| compound | system | functional | result |
|---|---|---|---|
| (100)-oriented aluminum with 3.1 × 10¹⁴ fluorine atoms/cm² added to its bare surface | recoil ejection of F from the surface, single trajectory, topmost F bonded to 1 surface Al atom and given 8.192 eV of kinetic energy along the outward normal, 1.27 nm² supercell, T = 0 K | r2SCAN molecular dynamics | magnetic moment within the F's atomic spheres (at 6.17 fs) 0.00 μB; magnetic moment within the F's atomic spheres (at 13.57 fs) 0.00 μB; magnetic moment within the F's atomic spheres (at 21.19 fs) 0.00 μB; magnetic moment within the F's atomic spheres (at 32.42 fs) 0.34 μB; magnetic moment within the F's atomic spheres (at 45.57 fs) 0.41 μB; magnetic moment within the F's atomic spheres (at 57.59 fs) 0.45 μB |
| initially bare diamond(100), with symmetric dimers (2×1), then modified (added F: 4.0 per nm²) | recoil ejection of F from the surface, single trajectory, topmost F bonded to 1 surface C atom and given 5.59 eV of kinetic energy along the outward normal, 1.01 nm² supercell, T = 0 K | r2SCAN molecular dynamics | magnetic moment within the F's atomic spheres (at 7.6 fs) 0.00 μB; magnetic moment within the F's atomic spheres (at 17.61 fs) 0.00 μB; magnetic moment within the F's atomic spheres (at 31.84 fs) 0.47 μB; magnetic moment within the F's atomic spheres (at 50.04 fs) 0.57 μB |